r2SCAN predicts that an O atom (bonded to 2 In and 1 Ga at 1.85 to 2.14 Å) (the higher in coupling of 2 such) in InGaZnO<sub>4</sub> in the amorphous phase (sample 4, generated by quenching, no defect introduced) (remark: such values missed their lab check; a learned potential made the glass) has a C_Q (e²qQ/h) of ¹⁷O of 5.42 MHz and an electric field gradient asymmetry parameter of 0.23.